Computed values

TASK on r2SCAN geometries run on hexagonal GaN (P63mc) in which Hf substitutes for 1.39% of the Ga (dopant concentration 6.1×10²⁰ cm⁻³), without spin-orbit coupling, periodic arrangement of neutral dopant atoms, undoped bulk r2SCAN cell dimensions (remark: not checked against measurements) finished: shift caused by doping in the lowest of the levels split from the top of the valence band = -0.387 eV, Bloch spectral weight of the lowest level of the split VBM = 8 %, change in energy with doping of the next-to-lowest level arising from valence band edge splitting = -0.018 eV, share of the valence-band-edge spectral weight in the second-lowest split level = 89 %
r2SCAN run on c-BN, vanadium dopant on a boron site, total magnetization (μB): 2 for q = 0, 3 for q = -1 finished: configuration coordinate displacement ΔQ for the 0/-1 transition = 0.73 amu^½ Å, largest atomic displacement between the 0 and -1 charge states = 0.09 Å
HSE06 on r2SCAN geometries run on AlN [No. 186], cleavage on the (0001) plane, wurtzite, stepped cleavage plane, surface supercell 6.21 × 6.21 Å, angle 60° (remark: not checked against measurements; may be of another magnetic state; may depend on the slab's thickness) finished: relaxed W_sep (two-surface total, lowest-energy r2SCAN geometry found) = 5.90 J/m^2
rev-vdW-DF2 run on atomic O on the N-terminated ε-TaN(10-11) surface, 1.2 O/nm², most stable site finished: maximum host-atom displacement Δr_max = 0.08 Å, energy penalty for host lattice deformation = 0.18 eV
HSE06 on r2SCAN+rVV10 geometries run on wurtzite-type GaN with beryllium substituted on 8.33% and germanium on 8.33% of the cation sites, stress-free, single Ga40Be4Ge4N48 special quasirandom structure, lowest-barrier path found without constraints for polarization reversal in 48 formula units finished: calculated Eg (at the transition state) = 3.0 eV
ωB97M-V//ωB97X-D3(BJ) run on gas-phase dissociation Mo(NMe2)3⁺ → Mo(NMe2)2 + NMe2⁺ (rearranged) (remark: not checked against measurements; a ground state's spin is unsure) finished: 0 K dissociation energy = 3.14 eV
ωB97X-D3(BJ) run on reactant complex of the gas-phase ligand exchange MoO2(acac)2 + Zn(C2H5)2 → MoO2(C2H5)(acac) + Zn(C2H5)(acac), singlet; acac: acetylacetonate finished: entropy with respect to the infinitely separated reactants (298 K, 1 bar) = -203.0 J/(mol K), Hirshfeld group charge Q of the atoms originating from the first reactant = 0.19 e
LAK on r2SCAN geometries run on indium zinc oxide (amorphous, 2 In per 1 Zn), O atom (bonded to 3 In; 3.75 Å from the defect) at two interstitial H from a split H2 (charge 0; as one H on metal and a hydroxyl; the metals nearest to either H are Zn at 1.6 Å, Zn at 1.7 Å, In at 2.6 Å, Zn at 2.6 Å and In at 2.6 Å) (remark: such values missed their lab check; a learned potential made the glass) finished: ¹⁷O quadrupole coupling constant (C_Q) = 2.21 MHz
HSE06 run on B4 ZnO, Na_Zn–Na_Zn complex, charge -1, spin 1/2, about Cs symmetry, nucleus: Zn with 4 O at 1.92 to 1.99 Å, 3.08 Å from the atom with the most spin finished: eQV_zz/h (⁶⁷Zn) = -9.07 MHz, quadrupole asymmetry parameter = 0.10, Voronoi atomic spin population ρ = -0.002 electrons, Ns↑ − Ns↓ in the atom's PAW sphere = -0.001 electrons, p-orbital spin population in the atom's PAW sphere = -0.001 electrons
ωB97M-V//r2SCAN+rVV10 run on PH3 on the bare 4H-SiC(11-20) surface, molecularly adsorbed at 0.93 per nm² (remark: the same calculation in r2SCAN+rVV10 missed its lab check; at best metastable, as a reacted form is lower in r2SCAN+rVV10) finished: E_ads (negative for stable adsorption) = -1.35 eV
optB88-vdW//rev-vdW-DF2 run on the reaction SiH2I2* → SiH2I* + I* on Si-terminated Mo3Si(110) precovered with 8.9 Si per nm², 1.35 nm² cell (remark: not checked against measurements) finished: energy change of the surface reaction, each species adsorbed on its own = -0.93 eV
LAK ΔSCF on r2SCAN geometries run on amorphous In-Ga-Zn oxide (In:Ga:Zn = 1:4:1), O atom (neighbours Ga at 1.82 Å (which has 4 O), Zn at 1.93 Å (3 O), In at 2.11 Å (6 O)), defect-free, quenched sample 4 (remark: not checked against measurements; a learned potential made the glass) finished: O 1s chemical shift in binding energy, referenced to the average of all O sites in the defect-free film = -0.52 eV
r2SCAN with semicore states run on gallium zinc oxide (amorphous, 1 Ga per 1 Zn), O atom (bonded to 2 Ga and 1 Zn at 1.82 to 1.95 Å) (the higher in coupling of 2 such), defect-free quenched configuration #6 (remark: such values missed their lab check; a learned potential made the glass) finished: ¹⁷O quadrupole coupling constant (C_Q) = 6.37 MHz
r2SCAN run on C [No. 227], O_C–O_C complex, charge -1, Cs but nearly C2h symmetry, atom: the defect's O with the longer distance to its nearest C, with 2 C as neighbours finished: bond angle θ(C-O-C) = 127 degrees
HSE06 run on monoclinic HfO2, Cd_Hf defect, charge -1, spin 1/2, about C1 symmetry, nucleus: Cd with 7 O at 2.15 to 2.46 Å, part of the defect, 2.46 Å from the atom with the most spin (remark: this charge is never the stable one) finished: Voronoi atomic spin population ρ = 0.021 electrons, Ns↑ − Ns↓ in the atom's PAW sphere = -0.006 electrons, p-orbital spin population in the atom's PAW sphere = -0.003 electrons, Nd↑ − Nd↓ in the atom's PAW sphere = 0.027 electrons, f-orbital spin population in the atom's PAW sphere = 0.002 electrons
r2SCAN on HSE06 geometries run on theta-Al2O3 [No. 12], N_O–F_O complex, charge -1, spin 1/2, on the O site with 3 Al at a mean 1.83 Å and the O site with 4 Al at a mean 1.93 Å, about C1 symmetry, nucleus: Al with 6 O at 1.78 to 2.04 Å, 3.23 Å from the atom with the most spin (remark: this charge is never the stable one; the isotropic part lacks core polarization) finished: a_iso(²⁷Al) = 84.0 MHz, b(²⁷Al) = (A∥ − A_iso)/2 = 2.71 MHz
harmonic transition-state theory on r2SCAN+rVV10//rev-vdW-DF2 run on reaction Al(EtCp)Cl2* → AlCl2* + (EtCp)* on Al/Co-terminated CoAl(110) (remark: the same calculation in rev-vdW-DF2 missed its lab check on barriers; an adsorbate's ring lies on the surface, and has nearly left its metal; the energy of spin polarization is rev-vdW-DF2's; the program warned about an electronic state; the slab's lower magnetic state isn't used) finished: log10(kf/s⁻¹) at 200 °C = 6.1, log10(kf/s⁻¹) at 300 °C = 7.4, log10(kf/s⁻¹) at 400 °C = 8.3
r2SCAN run on Rh [No. 225], cleavage through a sheet of interstitial F in the (111) plane, 4.0 F atoms/nm² (1 per 4 primitive surface cells), charge-neutral supercell, cleaved between atomic layers 2.19 Å apart (remark: r2SCAN probably overstates the clean faces' magnetism) finished: unrelaxed separation energy at an opening displacement of 2.2 Å = 1.995 J/m^2, rigid separation energy in the large-separation limit = 2.126 J/m^2
one-shot HSE06 on r2SCAN+rVV10 orbitals and geometries run on slab model of the orthorhombic Pca21 Hf0.5Zr0.5O2 (010) surface (free-standing, 6 cation layers), polar axis c, Hf and Zr in alternate planes, 2×1 cell, bare, doped with 1 Si for Hf per 53 Å² cell, dopants in the outermost cation layer (remark: not checked against measurements; the k-mesh can miss a band edge) finished: ionisation energy I for the face near the dopant sites = 8.67 eV, E_vac − E_VBM at the far surface = 8.84 eV, electron affinity (E_vac − EC), near-dopant face = 3.26 eV, electron affinity χ on the far side of the film = 3.43 eV, calculated Eg (counting any surface states) = 5.4 eV
rev-vdW-DF2 run on low-cristobalite SiO2(101) (single-silanol coverage: 4.9 nm⁻²), band of the antisymmetric N-C stretch of CH3 bonded to N (mixed with the rock of CH3 bonded to N; 3 modes per cell) at the reacting site before the step O-Mo(NMe2)3* → O-MoH(NMe2)2* + MeN=CH2 (earlier: Mo(NMe2)4 binds at O-H and loses NMe2 as HNMe2), supercell cross-section 1.6 nm² (remark: such values missed their lab check in r2SCAN+rVV10) finished: intensity-weighted mean harmonic frequency = 1135 cm-1
LAK on r2SCAN geometries run on amorphous indium gallium zinc oxide with an atomic ratio of In:Ga:Zn = 2:1:3, H atom (neighbours Zn at 1.69 Å (which has 3 O), In at 1.96 Å (5 O); nearest O at 2.78 and 2.80 Å) at an O vacancy holding one H (charge +1; as H on metal; the missing O was bonded to 1 In, 1 Ga and 1 Zn; nearest metals Zn at 1.9 Å, In at 2.2 Å, In at 3.0 Å, Zn at 3.1 Å and Zn at 3.1 Å) (remark: such values missed their lab check, which had only other elements; a learned potential made the glass; includes a lasting rearrangement of the glass; the sign means little, as η is near 1) finished: ²H quadrupole coupling constant C_Q = 0.034 MHz, η (EFG) = 0.98
rev-vdW-DF2 run on reaction ScCp3* → Sc(cyclo[CCHCHCHCH])Cp2* + H* on Al/Sc-terminated Al3Sc(111) precovered with 2.5 CH3CH(CH2)CH3 per nm², cell cross-section 2.03 nm^2 finished: C-H bond length in the transition state (breaking bond) = 1.66 Å, modulus of the imaginary harmonic frequency of the transition structure on a rigid slab = 602 cm-1, net Bader charge of the adsorbate at the transition state = -1.09 e, ΔZPE‡ (forward) = -0.19 eV
r2SCAN run on HfO2:(La,Nb) in the polar Pca2₁ phase, on 6.25% and 6.25% of cation sites respectively, biaxially strained (0%) (001) film, single Hf28La2Nb2O64 SQS, coherent polarization reversal through the tetragonal structure (remark: the same calculation in r2SCAN+rVV10 missed its lab check; real films switch at far lower fields) finished: homogeneous-switching coercive field from the path's steepest slope, forward = 11.8 MV/cm, intrinsic Ec from the steepest slope of the path (backward) = 13.2 MV/cm
r2SCAN run on W [Pm-3n], Si on W's site, the lowest of the inequivalent sites (remark: not checked against measurements) finished: heat of solution of Si from bulk silicon = 0.15 eV
HSE06-D3//r2SCAN+rVV10 run on MoOCl4/monoclinic ZrO2(-111) adsorption system, bare surface, molecularly adsorbed at 0.75 per nm² (remark: not checked against measurements; partly dissociated, with a bond stretched by over 18%) finished: E_ads (negative for stable adsorption) = -3.43 eV
r2SCAN ΔSCF on r2SCAN+rVV10 geometries run on pristine (101) facet of anatase TiO2, surface Ti atom (bonded to 5 O, and to Cl of the adsorbate; 0.8 Å below the adsorbate-free surface's top heavy atom; one of 2 alike) beside intact adsorbed SiH2Cl2, coverage 0.86 × 10¹⁴ cm⁻² (remark: its lab check passed, but had no case like this; at best metastable, as a reacted form is lower; less sure for a transition metal in a compound) finished: Ti 2p3/2 core-level shift with respect to the substrate line = -0.11 eV, Ti 2p3/2 CLS in the initial-state approximation, relative to the substrate peak = -0.33 eV, core-hole screening contribution to the Ti 2p3/2 BE shift relative to the substrate signal = 0.22 eV
r2SCAN run on Si dangling bond (backed by two O and one Si) with Al in place of the Si near the interface of SiO2 on Si(001) (model 2), z = 0.9 Å into amorphous SiO2, with z = 0 at interface 1 (remark: one site in one model; one charge is only metastable; the defect moves or rebonds away from this site; the carrier is trapped on other atoms nearby; the same calculation in HSE06 missed its lab check) finished: energy of the -1/-2 charge transition level above the valence-band maximum of silicon = 1.13 eV
harmonic transition-state theory on r2SCAN+rVV10//rev-vdW-DF2 run on reaction Cu(P(CH3)3)(Cp)* → Cu(P(CH3)3)* + (Cp)* on Al-terminated θ-CuAl2(001) precovered with 15.9 Al per nm², cell cross-section 1.83 nm^2 (remark: the same calculation in rev-vdW-DF2 missed its lab check on clean surfaces' barriers; the saddle has no imaginary mode on a rigid slab; the saddle is mainly another motion than the bond's breaking; may be too fast, as any rise to the separated fragments isn't counted) finished: base-10 logarithm of the reactive sticking coefficient at 300 °C = 0.0
optB86b-vdW on r2SCAN geometries run on TaC [No. 225], vacancy-mediated migration of tin, replacing carbon, with a carbon-site vacancy as its partner (remark: not checked against measurements) finished: solute–vacancy binding energy (positive = attractive) = 0.33 eV
r2SCAN+rVV10//rev-vdW-DF2 run on cleavage of CF3C(O)CHC(CF)O* into CF2C(O)CHC(CF)O* and F* on Al/Cu-terminated η2-CuAl(001) (setting with b shortest and a longest) (remark: the same calculation in rev-vdW-DF2 missed its lab check) finished: Ea from the adsorbed reactant = 0.23 eV
r2SCAN run on HfSiO4 [I41/amd], Ti on Hf's site, net spin 1 μB at charge -1 and 2 μB at charge -2 finished: configuration coordinate displacement ΔQ for the -1/-2 transition = 2.12 amu^½ Å, largest atomic displacement between the -1 and -2 charge states = 0.27 Å
binary-encounter-Bethe (BEB) theory on G0W0 levels//ωB97X-D3(BJ) run on gaseous SnMe(OMe)2, name: dimethoxo(methyl)tin (remark: this method missed its lab check) finished: maximum total EI cross section = 17.2 Å²